compound & symmetry & case & functional & net magnetic moment μ [Bohr magnetons per atom] \\
\hline
CrPd2 & Fmmm & - & LDA & 0.00 \\
MnN$_{2}$Se$_{2}$ & P$\bar{3}$m1 & -3% biaxial strain parallel to (0001) & HSE06 & 0.61 \\
IrNi$_{6}$ & R$\bar{3}$m & - & r2SCAN & 0.75 \\
K$_{2}$MnCl$_{4}$Br$_{2}$ & I4/mmm & +2.4% uniaxial deformation along [001], cell otherwise fixed & HSE06 & 0.33 \\